Calculated properties

α-cristobalite SiO₂(101) surface with 4.9 single silanol groups/nm², reaction O-H* + Si3H8 → O-SiH2(SiH3)* + SiH4 (first ligand exchange), 1.63 nm² cell by transition-state theory on HSE06-D3(BJ)//r2SCAN+rVV10 with a CCSD(T) cluster correction (remark: r2SCAN+rVV10 missed its lab check on barriers) → common logarithm of the rate coefficient in s⁻¹ for reaction from the adsorbed state at T = 300 °C -5.1, common logarithm of the rate coefficient in s⁻¹ for reaction from the adsorbed state at T = 400 °C -2.6
H/Ge(001)-(2×1), H-covered everywhere but the reaction site, reaction GeH2* → Ge* + H2(g) (elimination from an adsorbed fragment; the group's H leaves with one of its own H atoms) bridging the two atoms of one dimer (Ge and Ge), 2.56 nm² cell by transition-state theory on rev-vdW-DF2//r2SCAN+rVV10 (remark: not checked against measurements; the surface rearranged as it relaxed) → log k (base 10, s⁻¹), 300 °C 5.5, log k (base 10, s⁻¹), 400 °C 6.7, log k (base 10, s⁻¹), 500 °C 7.5
hydroxylated m-HfO₂(1̄11) slab carrying 2.3 terminal OH and 2.3 bridging OH groups per square nanometre, reaction O-H* + O-Mg(OH)* → (O)2Mg* + H2O (condensation; following O-H* + MgCp2 → O-Mg(C5H5)* + CpH and then O-Mg(C5H5)* + H2O → O-Mg(OH)* + CpH; the grafted Mg is bonded to two O and one OH of the surface), 1.31 nm² cell by transition-state theory on rev-vdW-DF2//r2SCAN+rVV10 (remark: not checked against measurements; the products lie above the transition state) → log10 of the first-order rate constant for barrier crossing in 1/s at 100 °C -2.5, log10 of the first-order rate constant for barrier crossing in 1/s at 200 °C 0.9, log10 of the first-order rate constant for barrier crossing in 1/s at 300 °C 3.1, log10 of the first-order rate constant for barrier crossing in 1/s at 400 °C 4.7
otherwise clean InN(10-10), reaction OH* → O* + H* (decomposition of an adsorbed fragment; the group's H moves to a surface N atom that is three or more bonds from its site, and its O atom bonds to a surface In atom that is two bonds from its site) at two bonded surface atoms (In-OH and N-H), 1.61 nm² cell by transition-state theory on HSE06-D3(BJ)//r2SCAN+rVV10 (remark: r2SCAN+rVV10 missed its lab check on barriers) → log k (base 10, s⁻¹), 400 °C 4.2, log k (base 10, s⁻¹), 550 °C 5.6, log k (base 10, s⁻¹), 700 °C 6.6
otherwise H-covered Si(001)-2×1, reaction GeH3SiH3(g) → GeH2SiH3* + H* (dissociative adsorption) at neighbouring atoms of two dimers in one row (bare Si and bare Si), 2.36 nm² cell by transition-state theory on r2SCAN+rVV10 (remark: this method missed its lab check on barriers) → log10 of the rate coefficient in s⁻¹ for crossing the barrier out of the adsorbed state at 800 °C 12.2, log10 of the rate coefficient in s⁻¹ for crossing the barrier out of the adsorbed state at 1000 °C 12.2
otherwise H-covered Si(110), reaction GeH3* → GeH* + H2(g) (elimination from an adsorbed fragment; the group's H leaves with one of its own H atoms) at two bonded surface atoms (Ge-GeH3 and Ge-H), 1.25 nm² cell by transition-state theory on ωB97M-V//r2SCAN+rVV10 with a CCSD(T) cluster correction (remark: not checked against measurements; a higher saddle may lie on the way; the surface rearranged as it relaxed) → log k (base 10, s⁻¹), 400 °C -0.5, log k (base 10, s⁻¹), 600 °C 2.7, log k (base 10, s⁻¹), 800 °C 4.7, log k (base 10, s⁻¹), 1000 °C 6.1
(0001) face of β-Si₃N₄ bearing 6.0 NH₂ and 6.0 NH per 100 Å², reaction N-Zr(C5H5)(NMe2)2* + NH3 + NH3 → N-Zr(C5H5)(NH2)(NMe2)* + HNMe2 + NH3 (co-reactant's ligand exchange; following N-H* + ZrCp(NMe2)3 → N-Zr(C5H5)(NMe2)2* + HNMe2; the grafted Zr is bonded to one NH of the surface), 1.50 nm² cell by transition-state theory on HSE06-D3(BJ)//r2SCAN+rVV10 (remark: r2SCAN+rVV10 missed its lab check on barriers; the products lie above the transition state) → common logarithm of the rate coefficient in s⁻¹ for reaction from the adsorbed state at T = 100 °C 3.1, common logarithm of the rate coefficient in s⁻¹ for reaction from the adsorbed state at T = 200 °C 4.9, common logarithm of the rate coefficient in s⁻¹ for reaction from the adsorbed state at T = 300 °C 6.0, common logarithm of the rate coefficient in s⁻¹ for reaction from the adsorbed state at T = 400 °C 6.8
hydroxylated α-Al2O3(0001), with 15.3 bridging OH per nm², reaction Co(CO)3(NO) → Co(CO)2(NO)* + CO (neutral ligand's displacement), 1.37 nm² cell by transition-state theory on rev-vdW-DF2//r2SCAN+rVV10 (remark: not checked against measurements) → log10 of the rate coefficient in s⁻¹ for crossing the barrier out of the adsorbed state at 300 °C 2.0, log10 of the rate coefficient in s⁻¹ for crossing the barrier out of the adsorbed state at 400 °C 3.7